How well do first-principles methods describe CrB-type ThPt?

Superconducting temperature: calculated: isotropic Eliashberg theory in r2SCAN 0 K; anisotropic Eliashberg theory in r2SCAN 0 K; anisotropic Eliashberg theory in PBEsol 0 K; PBEsol+SOC 0 K; DFT-r2SCAN 0 K; isotropic Eliashberg theory in PBEsol 0 K | expt.: 0.44 K (B_f)
Band gap: calculated: DFT-PBEsol 0.00 eV; r2SCAN+rVV10 0.00 eV; DFT-r2SCAN 0.00 eV; LDA (VWN) 0.00 eV; AM05 0.00 eV; DFT-PBE 0.00 eV | expt.: 0 eV (B_f, a metal, no gap)